First-principles data

Calculations on rhombohedral Ca<sub>2</sub>AlTaO<sub>6</sub> (space group R-3) with DFT-r2SCAN yield a density of 5.74 g/cm³, an energy above competing phases of 10 meV/atom and a cohesive energy of 6.63 eV/atom.
With DFT-PBEsol, we obtain for trigonal Li<sub>4</sub>Ag<sub>2</sub>Te<sub>3</sub> (space group P-3m1) a density of 5.11 g/cm³.
Calculations on tetragonal LaPt<sub>2</sub>BeSi (space group I4mm) with DFT-r2SCAN yield a density of 10.75 g/cm³ and a states at Fermi level of 0.457 per eV per atom.
With DFT-r2SCAN, we obtain for orthorhombic YNi<sub>2</sub>RhPt<sub>2</sub> (space group Cmmm) a density of 12.19 g/cm³, an energy above competing phases of 45 meV/atom, a cohesive energy of 5.60 eV/atom and a states at Fermi level of 0.67 per eV per atom.
With DFT-r2SCAN, we obtain for hexagonal RaHBr (space group P-6m2) a density of 5.88 g/cm³, an energy above competing phases of 81 meV/atom and a cohesive energy of 3.23 eV/atom.
With DFT-r2SCAN, we obtain for tetragonal LuMgPd<sub>2</sub> (space group P4/mmm) a density of 9.49 g/cm³, an energy above competing phases of 33 meV/atom, a cohesive energy of 4.36 eV/atom and a states at Fermi level of 0.52 per eV per atom.
With r²SCAN+rVV10, we obtain for tetragonal LiCrS<sub>2</sub> (space group I4<sub>1</sub>/amd) a density of 3.32 g/cm³, an energy above competing phases of 126 meV/atom and a cohesive energy of 4.06 eV/atom. As measured, LiCrS2 (ordered NiAs type, P-3m1) has a density of 3.26 g/cm³ (X-ray density, X-ray diffraction).
Calculations on orthorhombic Na<sub>4</sub>Mg<sub>4</sub>Bi<sub>3</sub>Sb (space group Pmc2<sub>1</sub>) with DFT-r2SCAN yield a density of 4.72 g/cm³, an energy above competing phases of 43 meV/atom and a cohesive energy of 2.23 eV/atom.
With DFT-r2SCAN, we obtain for rhombohedral Na<sub>2</sub>TaVO<sub>6</sub> (space group R3) a density of 5.55 g/cm³, an energy above competing phases of 69 meV/atom and a cohesive energy of 5.81 eV/atom.
Calculations on 6R-tantalum(IV) sulfide with optB86b-vdW yield a density of 7.09 g/cm³, an energy above competing phases of -4 meV/atom and a states at Fermi level of 0.55 per eV per atom. As measured, TaS2 (hexagonal, P63/mmc) has a density of 6.86 g/cm³.
Calculations on langbeinite-type Rb<sub>2</sub>Mg<sub>2</sub>W<sub>3</sub>O<sub>12</sub> with DFT-r2SCAN yield a density of 5.04 g/cm³, an energy above competing phases of 12 meV/atom and a cohesive energy of 5.85 eV/atom.
With r²SCAN+rVV10, we obtain for rhombohedral ErSI (space group R-3m) a density of 5.96 g/cm³ and an energy above competing phases of 28 meV/atom. Measurements on ErSI (hexagonal) find a density of 5.39 g/cm³ (X-ray density).
With r²SCAN+D4, we obtain for CuHgSeCl (space group Pmc21) a density of 6.52 g/cm³ and an energy above competing phases of 22 meV/atom. When CuHgSeCl (orthorhombic) is measured, the density is 6.67 g/cm³ (X-ray density from lattice parameters, X-ray diffraction).
With DFT-r2SCAN, we obtain for Sc3Ga5O12 (space group Pm) a density of 4.89 g/cm³, an energy above competing phases of 10 meV/atom and a cohesive energy of 5.76 eV/atom.
With DFT-r2SCAN, we obtain for cadmoindite (cadmium indium sulfide) a density of 4.80 g/cm³, an energy above competing phases of -35 meV/atom and a cohesive energy of 3.34 eV/atom. Experimentally, it has a density of 4.93 g/cm³ (spinel).
Calculations on NaAlO2 (space group I-42d) with DFT-r2SCAN yield a density of 2.79 g/cm³. As measured, NaAlO2 (β, Pna21) has a density of 2.693 g/cm³.
With DFT-r2SCAN, we obtain for orthorhombic LuMgNiAl<sub>3</sub> (space group Cmcm) a density of 5.37 g/cm³, an energy above competing phases of 22 meV/atom, a cohesive energy of 4.07 eV/atom and a states at Fermi level of 0.33 per eV per atom.
With DFT-r2SCAN, we obtain for monoclinic CuSi<sub>2</sub>P<sub>3</sub> (space group Cc) a density of 3.30 g/cm³ and a cohesive energy of 4.18 eV/atom.
With DFT-r2SCAN, we obtain for YBeB (space group P63/mmc) a density of 4.22 g/cm³, an energy above competing phases of 135 meV/atom, a cohesive energy of 4.95 eV/atom and a states at Fermi level of 0.42 per eV per atom.
Calculations on cubic Co<sub>2</sub>ZrIn (space group Fm-3m) with DFT-r2SCAN yield a density of 8.61 g/cm³, an energy above competing phases of -35 meV/atom, a cohesive energy of 4.69 eV/atom and a states at Fermi level of 0.28 per eV per atom.
Calculations on LiRh3 (space group P-6m2) with DFT-r2SCAN yield a density of 9.60 g/cm³, an energy above competing phases of 123 meV/atom, a cohesive energy of 4.49 eV/atom and a states at Fermi level of 1.13 per eV per atom.
With DFT-r2SCAN, we obtain for tetragonal sodium fluoroborate (space group I4<sub>1</sub>/a) a density of 2.84 g/cm³, an energy above competing phases of 17 meV/atom and a cohesive energy of 4.96 eV/atom. Experiment gives NaBF4 (orthorhombic, Cmcm) a density of 2.47 g/cm³ (293 K).
Calculations on TaBe2 (space group Fd-3m) with DFT-PBEsol yield a density of 9.74 g/cm³ and a states at Fermi level of 0.56 per eV per atom. In experiments on it, the density is 8.95 g/cm³ (given as specific gravity).
With DFT-r2SCAN, we obtain for RbTlBi2S4 (space group P2/m) a density of 6.18 g/cm³, an energy above competing phases of -1 meV/atom and a cohesive energy of 3.10 eV/atom.
Calculations on trigonal KLiZnO<sub>2</sub> (space group P3m1) with DFT-r2SCAN yield a density of 3.80 g/cm³, an energy above competing phases of 47 meV/atom and a cohesive energy of 3.58 eV/atom.
With DFT-r2SCAN, we obtain for rhombohedral InCr<sub>3</sub>Se<sub>6</sub> (space group R-3) a density of 5.59 g/cm³, an energy above competing phases of 29 meV/atom and a cohesive energy of 3.57 eV/atom.
With DFT-PBEsol, we obtain for BaIr2H7 (space group Cmmm) a density of 9.41 g/cm³ and a states at Fermi level of 0.08 per eV per atom.
Calculations on LaMoN3 (space group R3c) with DFT-r2SCAN yield a density of 7.00 g/cm³ and a cohesive energy of 5.88 eV/atom.
Calculations on hexagonal HfBeSi (space group P6<sub>3</sub>/mmc) with r²SCAN+rVV10 yield a density of 8.57 g/cm³, an energy above competing phases of -88 meV/atom, a cohesive energy of 5.83 eV/atom and a states at Fermi level of 0.12 per eV per atom.
With DFT-r2SCAN, we obtain for AgO (space group R-3) a density of 7.88 g/cm³, an energy above competing phases of 34 meV/atom, a cohesive energy of 2.98 eV/atom and a states at Fermi level of 0.57 per eV per atom. Experiment gives AgO (P21/c) a density of 7.44 g/cm³ (298 K).
Calculations on hexagonal Rb<sub>2</sub>LiSb (space group P6<sub>3</sub>/mmc) with DFT-r2SCAN yield a density of 3.25 g/cm³, an energy above competing phases of 52 meV/atom and a cohesive energy of 1.96 eV/atom.
With r²SCAN+D3, we obtain for trigonal antimony tribromide (space group P31c) a density of 4.16 g/cm³ and an energy above competing phases of 20 meV/atom. In experiments on SbBr3 (phase not stated), the density is 4.35 g/cm³ (298 K).